First-principles data

## cubic perovskite potassium manganese trichloride
GW (G₀W₀@HSE06) results
remark: doubtful: the step to a band edge, which was taken from another method's bands, may not hold here
calculated E_gap: 6.63 eV

## ordered InP0.8Sb0.2 (R3m)
HSE06 results
calculated E_gap: 0.00 eV

## MAX-phase Ti2GaN, +1.6% uniaxial strain along [1-100], other dimensions held
MS1 results
calculated E_gap: 0.00 eV

## Pb5SSe3Te (I4mm)
r2SCAN results
calculated E_gap: 0.69 eV

## ZrIrAs (P4/nmm)
r2SCAN results
calculated E_gap: 0.00 eV

## Au2CuPbS4 (I-42m)
HSE06 results
calculated E_gap: 0.00 eV

## MgLi2TiS4 (I-42m)
PBEsol results
calculated E_gap: 1.99 eV

## Nb2SeS (Cm), -1% biaxial strain in the (001) plane
MS-B86bl results
calculated E_gap: 0.00 eV

## C8H26Al2N4 (P-1)
HISS results
calculated E_gap: 5.62 eV

## Pd2NiGe4 (R-3m)
HSE06 results
calculated E_gap: 0.00 eV

## GaAlPAs (Pmm2), -3% biaxial strain in the (001) plane, other dimensions held
evGW@r2SCAN results
calculated E_gap: 1.79 eV

## CaRuCuSi2 (F222), I-4m2 order
HISS results
calculated E_gap: 0.00 eV